Computed values

PET-MAD-S 1.6 (machine-learned potential) run on MgRhSi in No. 189 (remark: without LO-TO splitting) finished: ω_max(Γ) = 364 1/cm